Calculated properties

amorphous Ge37Sb5Se58 by r2SCAN+rVV10 (remark: a learned potential made the glass) => mass density 4.618 g cm⁻³, E-modulus 23.710 GPa, average coordination number 2.767, average bond length d_avg 2.447 Å, per-atom formation energy -0.171 eV atom⁻¹
a-Si0.64N0.21H0.08O0.07 (mass density 2.140 g cm⁻³) by r2SCAN+rVV10 (remark: a learned potential made the glass) => minimum thermal conductivity κ_min at 300 K from the Cahill model 1.1 W m⁻¹ K⁻¹, Cahill minimum lattice thermal conductivity κ_min at high temperature 1.3 W m⁻¹ K⁻¹, longitudinal sound velocity v_l 7.10 km/s, transverse speed of sound 4.31 km/s
amorphous Co69B31 by DFT (r2SCAN) (remark: a learned potential made the glass) => mass density 8.045 g cm⁻³, average coordination number 11.87, average bond length d_avg 2.345 Å, per-atom formation energy -0.013 eV atom⁻¹
a-Nb0.71La0.29O2.21 by r2SCAN+rVV10 (remark: a learned potential made the glass) => vibrational specific heat (harmonic, T = 100 K) 0.189 kJ/(kg K), vibrational specific heat (harmonic, T = 150 K) 0.277 kJ/(kg K), vibrational specific heat (harmonic, T = 200 K) 0.343 kJ/(kg K), vibrational specific heat (harmonic, T = 250 K) 0.392 kJ/(kg K), vibrational specific heat (harmonic, T = 300 K) 0.429 kJ/(kg K), vibrational specific heat (harmonic, T = 400 K) 0.476 kJ/(kg K)